{"compound": "Na₅Zr₂F₁₃", "space_group": "C2/m", "system": "(201̄) slab", "method": "DFT (r2SCAN)", "remark": "perhaps lowered by a distortion", "surface energy [J m⁻²]": 0.61}
{"compound": "Pd13Te2", "space_group": "C2/m", "system": "(11-1) surface", "method": "DFT (r2SCAN)", "surface energy [J m⁻²]": 1.30}
{"compound": "Sb₄Te₃S₃", "space_group": "Pmc2₁", "method": "DFT (r2SCAN)", "calculated Kane energy at the minimum direct band gap [eV]": 0.31}
{"compound": "NbMoGaC", "space_group": "P3̄m1", "method": "DFT (r2SCAN)", "bulk modulus [GPa]": 196}
{"compound": "stannite-type CuZn₂GaSe₄", "system": "temperature: 300, mass of: Se, mass: 32.1", "method": "Boltzmann equation in r2SCAN, with Se's mass set to 32.1", "off-diagonal share of the phonon thermal conductivity at 300 K from r2SCAN Boltzmann transport with one atomic species assigned a different mass [%]": 1.10, "four-phonon scattering fraction for heat-carrying modes at 300 K from the Boltzmann transport equation with r2SCAN and an altered atomic mass for one element [%]": 19.8, "phonon mean free path at 50% cumulative lattice thermal conductivity at 300 K (BTE, r2SCAN, one element's mass changed) [nm]": 249.9, "BTE-calculated LTC along the a axis at 300 K using r2SCAN with one element assigned a different mass [W/(m·K)]": 14.09, "r2SCAN lattice thermal conductivity κ_lat in the b direction at 300 K from the Boltzmann transport equation with one element's mass altered [W/(m·K)]": 14.09, "c-axis lattice thermal conductivity at 300 K from the Boltzmann transport equation in r2SCAN with the atomic mass of one element altered [W/(m·K)]": 15.02}
{"compound": "In₃SnO₆", "space_group": "R3̄", "method": "hybrid DFT (HSE06)", "enthalpy of formation [eV/atom]": -1.48}
{"compound": "Cd₄BeTe₅", "space_group": "I4̄", "method": "Boltzmann equation in r2SCAN+rVV10", "ratio of κ_L in the most conductive direction to that in the least conductive at 300 K (Boltzmann transport, r²SCAN)": 1.16, "lowest directional κ_L at 300 K (r2SCAN, phonon BTE) [W/(m·K)]": 3.26, "mean fractional phonon linewidth ⟨Γ/ω⟩ at T = 300 K from vdW-corrected r²SCAN [%]": 1.4, "average lattice thermal conductivity at 300 K from the Boltzmann transport equation with r2SCAN [W/(m·K)]": 3.62}
{"compound": "lanthanum(III) sulfide", "space_group": "P2₁/m", "method": "DFT (r2SCAN)", "modulus of rigidity [GPa]": 24, "modulus of elasticity in tension [GPa]": 64}
{"compound": "SrGa4O7", "space_group": "C2/c", "method": "r2SCANh", "magnetic moment per atom [Bohr magnetons per atom]": 0.00}
{"compound": "SbAsSe3", "space_group": "Pnma", "method": "r2SCANh", "calculated smallest valence-to-conduction band separation at the same k-point [eV]": 1.14, "calculated band gap including spin-orbit coupling [eV]": 1.04, "crystal density [g/cm^3]": 5.27, "energy above the convex hull of competing phases [meV atom⁻¹]": 38}
{"compound": "TiNb₄Mo₃", "space_group": "Pmmm", "method": "DFT-PBEsol", "resistivity ρ at 300 K [micro-ohm cm]": 16.9}
{"compound": "SrIrIn₂", "space_group": "Cmcm", "system": "(010) slab", "method": "DFT (r2SCAN)", "work function Φ [eV]": 2.38}